Calculated properties

Within SevenNet-l3i5 (machine-learned potential), Ru2Co in P6_3/mmc (in the unit cell of Fe2Co) (remark: without LO-TO splitting) is found to have a highest phonon wavenumber at q = 0 (without LO–TO splitting) of 334 cm^-1.
Within DFT-PBEsol, Cs2CdCl3I in I4mm (in the unit cell of Cs2PbCl3I) (remark: without LO-TO splitting) is found to have a highest phonon wavenumber at q = 0 (without LO–TO splitting) of 243 cm^-1.